{"formula": "orthorhombic ZrTi₃Si₄", "sg": "Pmm2", "xc": "PET-OMAD-S (machine-learned potential)", "minimum optical phonon frequency ω_min at the Γ point (imaginary modes negative) [cm^-1]": 64.25}
{"formula": "rhombohedral Be₃HgS₂Te₂", "sg": "R3m", "xc": "DFT (PBE)", "minimum optical phonon frequency ω_min at the Γ point (imaginary modes negative) [cm^-1]": 32.31}
{"formula": "monoclinic Ti₃VC₂N₂", "sg": "Cm", "xc": "GFN1-xTB (tight binding)", "minimum optical phonon frequency ω_min at the Γ point (imaginary modes negative) [cm^-1]": 188.2}
{"formula": "rhombohedral CdZnSi₂O₆", "sg": "R3", "xc": "MACE-MPA-0 (machine-learned potential)", "minimum optical phonon frequency ω_min at the Γ point (imaginary modes negative) [cm^-1]": 82.80}